Computed values

the gas-phase dissociative ionization e⁻ + Si(vinyl)2 → Si(vinyl) + C2H3⁺ + 2 e⁻ was studied in ωB97M-V//ωB97X-D3(BJ) (remark: not checked against measurements), where its thermochemical threshold energy at 0 K equals 12.13 eV.

Within r²SCAN-D4//ωB97X-D3(BJ), the gas-phase ion-pair formation e⁻ + SiF3(StBu) → SiF2(StBu)⁺ + F⁻ + e⁻ (remark: not checked against measurements) is found to have a thermochemical threshold energy at 0 K of 10.62 eV.

Within B2GP-PLYP-D3(BJ)//ωB97X-D3(BJ), the gas-phase ion-pair formation e⁻ + ClCN → CCl⁻ + N⁺ + e⁻ (parent molecule: cyanogen chloride) (remark: not checked against measurements) is found to have a thermochemical threshold energy at 0 K of 21.23 eV.

the gas-phase dissociative electron attachment e⁻ + AlMe2(GeH3) → AlMe2⁻ + GeH3 was studied in B2GP-PLYP-D3(BJ)//ωB97X-D3(BJ) (remark: not checked against measurements), where its thermochemical threshold energy at 0 K equals 2.19 eV.

the reaction ZrH$_{3}$(SH)(g) + e⁻ → ZrH$_{3}$(g) + SH⁺(g) + 2e⁻ was studied in B2GP-PLYP-D3(BJ)//ωB97X-D3(BJ) (remark: not checked against measurements), where its thermochemical threshold energy at 0 K equals 14.36 eV.

the gas-phase dissociative ionization e⁻ + N2H4 → NH2⁺ + NH2 + 2 e⁻ (parent molecule: hydrazine) was studied in PBE0-D3(BJ)//ωB97X-D3(BJ), where its thermochemical threshold energy at 0 K equals 13.80 eV.

the gas-phase EI fragmentation pathway PtBr(CO)$_{2}$ + e⁻ → Pt(CO)$_{2}$ + Br⁺ + 2e⁻ was studied in B2GP-PLYP-D3(BJ)//ωB97X-D3(BJ) (remark: not checked against measurements), where its thermochemical threshold energy at 0 K equals 13.18 eV.

Within r²SCAN-D4//ωB97X-D3(BJ), the gas-phase dissociative ionization e⁻ + TiMe4 → TiMe3 + CH3⁺ + 2 e⁻ (remark: not checked against measurements) is found to have a thermochemical threshold energy at 0 K of 12.83 eV.

Within r²SCAN-D4//ωB97X-D3(BJ), the gas-phase dissociative electron attachment e⁻ + GeH3I → GeH2I + H⁻ (remark: not checked against measurements) is found to have a thermochemical threshold energy at 0 K of 2.62 eV.

Within r²SCAN-D4//ωB97X-D3(BJ), the gas-phase dissociative electron attachment e⁻ + Ir(hfac) → Ir + hfac⁻ (hfac: hexafluoroacetylacetonato) (remark: not checked against measurements; includes a large, rough spin-orbit shift) is found to have a thermochemical threshold energy at 0 K of -0.27 eV.

the gas-phase ion-pair formation e⁻ + Ga(SMe)3 → Ga(SMe)2⁺ + SMe⁻ + e⁻ was studied in ωB97M-V//ωB97X-D3(BJ) (remark: not checked against measurements), where its thermochemical threshold energy at 0 K equals 8.24 eV.

the PbCl$_{2}$ + Cl⁻ channel of DEA to gaseous PbCl$_{3}$ was studied in ωB97M-V//ωB97X-D3(BJ) (remark: not checked against measurements), where its thermochemical threshold energy at 0 K equals -2.51 eV.

the gas-phase dissociative ionization e⁻ + GeH3(OSiMe3) → GeH3 + OSiMe3⁺ (rearranged) + 2 e⁻ was studied in r²SCAN-D4//ωB97X-D3(BJ) (remark: not checked against measurements), where its thermochemical threshold energy at 0 K equals 10.31 eV.

the gas-phase dissociative ionization e⁻ + SiClBr3 → SiClBr2⁺ + Br + 2 e⁻ was studied in B2GP-PLYP-D3(BJ)//ωB97X-D3(BJ) (remark: not checked against measurements), where its thermochemical threshold energy at 0 K equals 11.41 eV.

Within CCSD(T)//ωB97X-D3(BJ), the gas-phase ion-pair formation e⁻ + AlMe2(OMe) → AlMe(OMe)⁺ + CH3⁻ + e⁻ (remark: not checked against measurements) is found to have a thermochemical threshold energy at 0 K of 9.85 eV.

Within ωB97M-V//ωB97X-D3(BJ), the gas-phase dissociative ionization e⁻ + MoCpH → MoCp⁺ + H + 2 e⁻ (remark: not checked against measurements; a ground state's spin is unsure) is found to have a thermochemical threshold energy at 0 K of 8.86 eV.